{"compound": "potassium octahydrotriborate (KB₃H₈)", "space_group": "P2₁/m", "system": "zinc incorporated on the boron sublattice (4-fold site), 16.7% Zn-doped", "method": "HSE06", "calculated largest spacing between adjacent energy levels near the Fermi level [eV]": 3.834, "calculated gap between the highest occupied and lowest unoccupied levels [eV]": 1.672, "total spin magnetic moment of the cell [Bohr magnetons]": 1, "largest atomic spin magnetic moment [Bohr magnetons]": 0.217}
{"compound": "TiMo2S5Se", "system": "I substitutional on S (I_{S}) (site 1 of 5) in a sheet, 1 in 15", "method": "LDA", "remark": "doubtful", "work function φ [eV]": 5.68}